Simulation summary

Formula, Space group, System, Functional, Result
orthorhombic ordered Pd₃Li₃ZnSn₀.₅Ge₀.₅, Fmm2, -, DFT-PBE, density of states within about 0.4 eV of the Fermi energy 0.405 states/eV per atom
orthorhombic TaHfW₂N₄, Pmm2, "Pmm2 ordered phase, 44% dissimilar pairs", DFT (r2SCAN), density of states within about 0.4 eV of the Fermi energy 0.267 states/eV per atom
rhombohedral Mo₆TlTe₈, R3̄, at the lattice parameters of Mo₆TlSe₈, DFT-PBE, density of states within about 0.4 eV of the Fermi energy 0.431 states/eV per atom
monoclinic ReMn₂Cu₃Al₆, C2/m, -, DFT (LDA), density of states within about 0.4 eV of the Fermi energy 0.566 states/eV per atom; degree of spin polarisation around EF -29.45 %; largest local spin magnetic moment μ_spin 2.170 Bohr magnetons
Pt5S3Se7, Cm, -, PBE+D3(BJ), density of states within about 0.4 eV of the Fermi energy 0.231 states/eV per atom
cubic ordered CuCdAs₀.₂₅P₀.₇₅, P4̄3m, -, DFT (r2SCAN), density of states within about 0.4 eV of the Fermi energy 0.052 states/eV per atom
tetragonal TiV₄Si₃, I4/mcm, -, revTPSS, density of states within about 0.4 eV of the Fermi energy 0.801 states/eV per atom
monoclinic Mg₁₀TlGa, C2, "under biaxial strain of -4.5% in the (001) plane, other dimensions fixed", PBE+D3, density of states within about 0.4 eV of the Fermi energy 0.371 states/eV per atom
tetragonal SiZr₂NbO₈, P4̄m2, -, DFT-PBEsol, density of states within about 0.4 eV of the Fermi energy 0.217 states/eV per atom
Al6C3O2, R-3m, -, DFT-PBE, density of states within about 0.4 eV of the Fermi energy 0.220 states/eV per atom
tetragonal Zn₂Cd₃Sn₃O₈, P4mm, under 4 GPa, vdW-DF-cx, density of states within about 0.4 eV of the Fermi energy 0.215 states/eV per atom
monoclinic ordered WNbSe₃.₅Te₀.₅, Pm, (001) in-plane biaxial strain of -1.5%, DFT-PBE, density of states within about 0.4 eV of the Fermi energy 0.467 states/eV per atom